DFT results

ordered GaP0.5As0.5, slab cut parallel to the (110) plane, ca. 10 Å thick; hybrid DFT (HSE06); E_vac − E_VBM: 5.19 eV
(010) ordered In0.5Ga0.5Sb surface (space group Pmc2_1, orthorhombic), d_slab = 7.7 Å; DFT-PBEsol; E_vac − E_VBM: 4.51 eV
(100) GaAl2N3 surface (space group I-4m2, tetragonal), d_slab = 7.8 Å; DFT (r2SCAN); E_vac − E_VBM: 5.65 eV
(010) TlGaO2 surface (space group Ima2, orthorhombic), d_slab = 8.0 Å; DFT (r2SCAN); E_vac − E_VBM: 4.78 eV
(100) K2MgSnTe4 surface (space group I-42m, tetragonal), d_slab = 8.6 Å; SOGGA; E_vac − E_VBM: 5.47 eV
KScSe2, (11-20) film, about 14 Å thick (on the ordered crystal's own axes), with Ag for the outermost K; hybrid DFT (HSE06); E_vac − E_VBM: 5.89 eV
(010) Ca2N2I surface (space group C2/c, monoclinic), d_slab = 8.1 Å; optPBE-vdW; E_vac − E_VBM: 3.29 eV
Cs2PoI6 (space group Fm-3m), (111) surface, 20.3 Å film; DFT (LDA); E_vac − E_VBM: 6.08 eV
SrAuSbSe3 (space group P21/m), (010) surface, 8.0 Å film; HISS; E_vac − E_VBM: 5.51 eV
(001) pyroxene-type iron metagermanate surface, d_slab = 10.0 Å; r2SCAN+rVV10; E_vac − E_VBM: 4.64 eV
(010) α-osmium tetraphosphide surface, d_slab = 18.7 Å; MVS; E_vac − E_VBM: 5.80 eV
hafnium tungstate (space group P-3m1, trigonal), 2D sheet, layer count 3; r2SCAN+rVV10; E_vac − E_VBM: 9.38 eV
(11-20) InAl4P4As surface (space group R3m, rhombohedral), d_slab = 5.9 Å; LAK; E_vac − E_VBM: 5.74 eV
(100) cerium disulfide surface (space group P4/nmm, tetragonal), d_slab = 8.0 Å; DFT (r2SCAN); E_vac − E_VBM: 6.62 eV
(100) Ca2PtO4 surface (space group Pbam, orthorhombic), d_slab = 8.6 Å; DFT-PBEsol; E_vac − E_VBM: 4.12 eV
SiBiTe3 (space group R-3, rhombohedral), 2D sheet, layer count 2; DFT (r2SCAN); E_vac − E_VBM: 5.28 eV